Within DD-r2SCANH, silver(I) nitrate (AgNO3) in R-3c, #167 is found to have a calculated band-gap energy of 4.93 eV.
Within DFT-HSE06, ZrNi2Zn3 in P6/mmm, #191 is found to have a calculated band-gap energy of 0.00 eV.
Within PBE0, LiHg2BSe4 in I-4 is found to have a calculated band-gap energy of 2.28 eV.
Y2TeSe in R3m (+0.75% uniaxial strain along [11-20]) was studied in DFT-HSE06, where its calculated band-gap energy equals 0.00 eV.
Within B1WC, magnesium cyanamide (MgCN2) in P63/mmc, #194 (shear strain of +2.25% between the [1-100] and [11-20] directions) is found to have a calculated band-gap energy of 4.83 eV.
YNiAs in P63mc, #186 (at the lattice parameters of YPdAs) was studied in DFT-HSE06 (remark: doubtful), where its calculated band-gap energy equals 0.00 eV.
Pd2B in Pnnm, #58 (-3.6% (100) biaxial strain) was studied in DFT-HSE06, where its calculated band-gap energy equals 0.00 eV.
BeCuGaS3 in Cm, #8 was studied in revPBE0+SOC, where its calculated band-gap energy equals 3.28 eV.
Ca2Ag3Sn in R-3m, #166 was studied in HISS+SOC, where its calculated band-gap energy equals 0.00 eV.
Within HSEsol, BaSrBiF in P4/nmm, #129 (at the lattice parameters of BaCaBiF) is found to have a calculated band-gap energy of 1.14 eV.
Within r2SCAN+rVV10, Pt2Au in I4/mmm, #139 is found to have a calculated band-gap energy of 0.00 eV.
Experimentally, CuSbS2 (Pnma) has a band gap of 1.5 eV (direct, p-type). Within GLLB-SC, chalcostibite copper antimony disulfide in Pnma, #62 (under uniaxial strain of -1.6% in the [010] direction) is found to have a calculated band-gap energy of 2.06 eV.
Mn3Si4 in I4/mmm, #139 was studied in PBEsol+DMFT, where its calculated band-gap energy equals 0.00 eV.
Ba4Te3Se in Pm-3m, #221 was studied in GW (G₀W₀@HSE06), where its calculated band-gap energy equals 3.04 eV.
CsRb2Au3Sb2 in R-3m (on the lattice of CsRb2Au3As2) was studied in DFT-HSE06, where its calculated band-gap energy equals 1.41 eV.
Within vdW-DF3-opt2, ZnSbP in I212121, #24 is found to have a calculated band-gap energy of 0.00 eV.
Ga3Al2P4N in R3m, #160 was studied in DFT-PBEsol, where its calculated band-gap energy equals 0.00 eV.
Au2AgSn in Pm, #6 (at the lattice parameters of Au2InSn) was studied in HLE17, where its calculated band-gap energy equals 0.00 eV.
Sr2AuAs in R3m, #160 was studied in SCAN0, where its calculated band-gap energy equals 1.44 eV.
When HfSi2 (Cmcm) is measured, the band gap is 0 eV (metallic, no gap). Within DFT-PBEsol, hafnium disilicide (HfSi2) in P6422, #181 is found to have a calculated band-gap energy of 0.00 eV.
TiSiO4 in I-4 (+1.5% biaxial strain in the (001) plane) was studied in WC, where its calculated band-gap energy equals 3.86 eV.
KAlSeTe in I212121, #24 (under uniaxial strain of +2.4% in the [010] direction) was studied in DFT-HSE06, where its calculated band-gap energy equals 3.31 eV.
When unstrained BaSi2 (orthorhombic, BaSi2 type, Pnma) is measured, the band gap is 1.3 eV (300 K, indirect; one of two listed values). Within DFT-HSE06, cubic barium disilicide (-1.2% (001) biaxial strain) is found to have a calculated band-gap energy of 0.33 eV.
Within r2SCAN+rVV10, Ti2Bi in I4/mmm is found to have a calculated band-gap energy of 0.00 eV.